DFT results

crystal & symmetry & system & functional & remark & heat of formation [eV atom⁻¹] & experimental value \\
\hline
orthorhombic Sc$_2$LiAlGa & Pmc2$_1$ & - & PET-OMAD-S (machine-learned potential) & - & -0.35 & - \\
tetragonal NbCu$_2$ & I4/mmm & - & LDA & doubtful: it includes the strain energy of another functional's geometry & 0.08 & - \\
tetragonal PoGa$_2$Se$_4$ & I4/m & - & LAK & doubtful: it includes the strain energy of another functional's geometry & -0.52 & - \\
Pb2Sn6Se5S3 & Cm & - & rev-vdW-DF2 & - & -0.52 & - \\
monoclinic PbSnSSe & Pm & - & r²SCAN+rVV10 & - & -0.61 & - \\
cubic CoPtSi & F-43m & - & GGA-PBEsol & - & -0.57 & - \\
rhombohedral Be$_3$ZnTe$_3$S & R3m & - & GGA-PBEsol & - & -0.45 & - \\
tetragonal MgTa$_4$Rh$_5$ & P4/mmm & - & r²SCAN+SOC & doubtful: it includes the strain energy of another functional's geometry & -0.51 & - \\
cubic RhPS & P2$_1$3 & - & AM05 & doubtful: it includes the strain energy of another functional's geometry & -0.78 & - \\
rhombohedral NiSe & R-3m & - & HSE06+D3(BJ) & doubtful: it includes the strain energy of another functional's geometry & -0.20 & NiSe (phase not stated): formation enthalpy -74.893 kJ/mol \\
monoclinic MgGa$_2$GeO$_6$ & C2/c & - & SevenNet-l3i5+D3(BJ) (machine-learned potential) & - & -1.96 & - \\
hexagonal Al$_{2}$AgPtTi$_{2}$ & P$\bar{6}$m2 & - & r²SCAN & - & -0.57 & - \\
Ca8Bi3AsO2 & Amm2 & - & SevenNet-l3i5+D3(BJ) (machine-learned potential) & - & -1.63 & - \\
orthorhombic GeBi$_3$O$_7$ & C222$_1$ & - & GGA-PBEsol & - & -1.34 & - \\
rhombohedral Cs$_4$MgAs$_2$ & R-3m & - & r²SCAN & - & -0.55 & - \\
tetragonal SrMg$_2$SnSi & I4mm & - & HSE06 & doubtful: it includes the strain energy of another functional's geometry & -0.39 & - \\
cubic Ta$_3$NbRu$_{12}$ & Im-3m & - & HSE06 & - & -0.23 & - \\
orthorhombic Zr$_2$ZnN & Cmcm & - & GGA-PBEsol & - & -1.15 & - \\
trigonal IrNi$_2$Sb$_6$ & P-31m & - & r²SCAN & - & -0.23 & - \\
Ti$_2$MoS$_6$ & - & freestanding sheet & PET-MAD-S 1.6 (machine-learned potential) & - & -1.17 & - \\
monoclinic HfTe$_3$ & P2$_1$/m & - & r²SCAN+D3(BJ) & - & -0.74 & - \\
orthorhombic La$_3$Ir & Pnma & - & r²SCAN+D3(BJ) & - & -0.51 & - \\
tetragonal Ta$_4$Mo & I4/mmm & - & PET-OMAD-S (machine-learned potential) & - & -0.08 & - \\
cubic CuZnBi & F-43m & - & PET-MAD-S 1.6 (machine-learned potential) & - & 0.08 & - \\